DFT results

## hexagonal gallium nitride, $\mathrm{V_{N}}$-$\mathrm{V_{Ga}}$ pair, charge -1, spin 1/2, about C1 symmetry, nucleus: Ga with 4 N at 1.95 Å, 3.49 Å from the atom with the most spin
DD-PBE0 on HSE06 geometries results
remark: the isotropic part lacks core polarization
isotropic ⁶⁹Ga hyperfine coupling a: -7.56 MHz
axial ⁶⁹Ga hyperfine coupling b (A∥ = a + 2b): 0.47 MHz